{"compound": "tetragonal scheelite bismuth vanadate", "space_group": "I4₁/a", "system": "vanadium antisite on the bismuth site", "method": "r2SCAN with HSE06 band edges", "transition level above valence band (+2/+1) [eV]": 1.12, "transition level below conduction band (+2/+1) [eV]": 2.17, "transition level above valence band (+1/0) [eV]": 1.69, "transition level below conduction band (+1/0) [eV]": 1.60, "transition level above valence band (0/-1) [eV]": 2.39, "transition level below conduction band (0/-1) [eV]": 0.90}